Calculated properties

1. LiSnBr3, neutral Sn vacancy in a sheet, 20-atom cell, from the pure elements: r²SCAN energy of formation 1.92 eV
2. CdScCsBr$_6$ (space group P312, No. 149), neutral bromine-site vacancy, supercell size: 27 atoms, reference: pure elements: HSE energy of formation 3.29 eV